With r²SCAN, we obtain for substitutional W on the Si site at a perfect screw dislocation in cubic silicon in Fd-3m, no. 227 (Burgers vector 1/2⟨110⟩, line along ⟨110⟩, core structure: glide set, reconstructed with a double period, one defect per 15.4 Å of line) a shortest interatomic distance to W at the core in charge state 0 of 2.38 Å, a Löwdin charge on W at the dislocation core in charge state 0 of 0.24 e, a core-centre distance of the minimum-energy site, charge 0 of 2.1 Å and an excess Voronoi volume of its most stable site in the clean dislocation core, for charge state 0 of 1.9 %. Calculations on an extra W atom in organosilicate glass (SiCOH) with CH2 as a quarter of its bridges (charge 0, mean over cells' lowest sites) with r²SCAN (remark: this method missed its lab check; the glass is a bond-switching model) yield a distance between W and the closest atom of 1.68 Å. With r²SCAN, we obtain for tungsten interstitial in amorphous Si4O5N2 (for q = +3, averaged over cells with only the lowest-energy site of each counted) (remark: this method missed its lab check; a learned potential made the glass) a distance between W and the closest atom of 1.92 Å.